Calculated properties

According to EAM (force field), AgPt3Au2 in C2 (+1.6% biaxial strain in the (001) plane) has a volume of 15.8 A^3/atom.
According to DFT-PBE, the Pr-Au-Sn compound PrAuSn in P63/mmc has an enthalpy of formation of -0.81 eV per atom.
According to DFT-PBEsol, PtNiGe2 in P21/c (-1.2% uniaxial strain along [001]) has an a-axis length of 7.151 angstrom, a unit cell dimension b of 5.951 angstrom, a lattice parameter c of 5.488 angstrom, a mass density of 11.35 g/cm3, a mean nearest-neighbour distance of 2.382 angstrom and a shortest center-to-vertex distance in the Ni coordination polyhedron of 2.350 angstrom.
At the DFT (LDA) level, MoVS4 (molybdenum vanadium sulfide) in P-6m2 shows a mean density of states in a window of roughly ±0.2 eV centred on EF of 0.448 states/eV per atom, a spin polarization ratio near the Fermi energy of -20.50 % and a largest atomic spin magnetic moment of 0.371 μB.